Calculated properties

According to rev-vdW-DF2//r2SCAN+rVV10, the reaction HF(g) → HF(surface, split or whole) on initially bare monoclinic HfO2(-111), after adsorbing 10.7 HF per nm² (1.31 nm² cell) (remark: not checked against measurements; a rebuilt layer, which a real surface needn't reach) has a coverage-averaged reaction energy, 0 → this coverage of -1.33 eV and a mean differential reaction energy over the coverage step from 6.9 per nm² to this coverage of -0.76 eV.
According to DD-r2SCAN, a vacancy of Si next to interstitial F in diamond cubic Si (Fd-3m) (net spin 1 μB at charge 0 and 2 μB at charge -1) (remark: a lower electronic state was found; the spin is unsure; other motions may carry the capture; such barriers missed their lab check, and real ones can be far lower) has a hole capture barrier from Marcus theory (initial charge state -1) of 0.74 eV.